Computed values

crystal & space group & system & theory & remark & result \\
\hline
NbPtGa & No. 216 & -1% axial strain in the [001] direction & HSE06 & - & calculated band gap 1.02 eV \\
BaPt3 & R-3m & - & HSE06 & doubtful & density of states within about 0.2 eV of the Fermi level 0.295 states/eV per atom; mean Fermi velocity 8.136 10⁵ m/s \\
Sc3CoAu2 & No. 123 & - & r²SCAN & - & net magnetic moment 0.09 μB/atom \\
MgZn2Se3 & No. 36 & - & PBEsol & - & lattice constant a 12.18 Å; lattice constant b 7.030 Å; lattice constant c 6.617 Å; density 4.597 g/cm³; mean distance to the nearest neighbour 2.463 Å; mean distance from Zn to its 4 nearest neighbours 2.443 Å \\